[r2SCAN meta-GGA] PrSr2SbO6 in P21/c, monoclinic: vibrational free energy F_vib at T = 50 K = 55 meV atom⁻¹, vibrational free energy F_vib at T = 100 K = 53 meV atom⁻¹, vibrational free energy F_vib at T = 200 K = 41 meV atom⁻¹, vibrational free energy F_vib at T = 298 K = 20 meV atom⁻¹, vibrational free energy F_vib at T = 600 K = -81 meV atom⁻¹, vibrational free energy F_vib at T = 1000 K = -272 meV atom⁻¹
[r2SCAN meta-GGA] zinc-blende AlP in F-43m: vibrational free energy F_vib at T = 50 K = 57 meV atom⁻¹, vibrational free energy F_vib at T = 100 K = 56 meV atom⁻¹, vibrational free energy F_vib at T = 200 K = 47 meV atom⁻¹, vibrational free energy F_vib at T = 298 K = 30 meV atom⁻¹, vibrational free energy F_vib at T = 600 K = -60 meV atom⁻¹, vibrational free energy F_vib at T = 1000 K = -236 meV atom⁻¹